aluminum-terminated (110) face of theta-phase CuAl2 after adsorption of one fluorine atom per cell, cut with its top layer 1.35 Å above the next (Al) layer, termination variant 1, 163 Å² surface cell | PBEsol + Boltzmann transport (remark: the same calculation in r2SCAN missed its lab check on pure metals) | diffusivity of surface scattering, 1 - p (0 if perfectly specular): 0.466 | direction-averaged (ρ − ρ_bulk)·d per surface of a thick film: 5.82 μΩ cm nm | resistivity increase due to surface scattering times film thickness, per surface, for thick films carrying current along [001]: 5.05 μΩ cm nm | resistivity increase due to surface scattering times film thickness, per surface, for thick films carrying current along [1-10]: 6.60 μΩ cm nm | diffuse-scattering cross-section of a single defect: 14.6 Å² | resistivity-thickness product increment from surface defects, per unit areal density (1 nm⁻²), referenced to the clean surface: 1.83 μΩ cm nm